DFT results

Formula, Symmetry, Method, Highest phonon frequency at Γ with the non-analytical term correction [cm^-1]
orthorhombic YCrO3, -, "r2SCAN, with HSE06's ε∞", 732
YMoO3, No. 62, "r2SCAN, with HSE06's ε∞", 692
CaNiSi2O6 clinopyroxene, -, "r2SCAN+U, with HSE06's ε∞", 1128
monoclinic FeAsO4, P21/c, "r2SCAN+rVV10, with HSE06's ε∞", 987
NpNbO4, No. 15, "r2SCAN, with HSE06's ε∞", 785
distorted infinite-layer CaFeO2, -, "r2SCAN, with HSE06's ε∞", 709
MnWO4, No. 13, "r2SCAN+U, with HSE06's ε∞", 887
CaMo2O4, No. 119, "r2SCAN, with HSE06's ε∞", 679
perovskite CaCrO3, -, "r2SCAN, with HSE06's ε∞", 829
GdNbO4, No. 15, "r2SCAN, with HSE06's ε∞", 849
La3VO6, No. 36, "r2SCAN, with HSE06's ε∞", 659
MgMnO3, No. 148, "r2SCAN+U, with HSE06's ε∞", 746
BaNd2NiO5, No. 71, "r2SCAN, with HSE06's ε∞", 719
NiAsO3, No. 1, "r2SCAN+U, with HSE06's ε∞", 918
Sr7Cu16FeO24, No. 8, "r2SCAN+U, with HSE06's ε∞", 693
perovskite YMnO3, -, "r2SCAN, with HSE06's ε∞", 732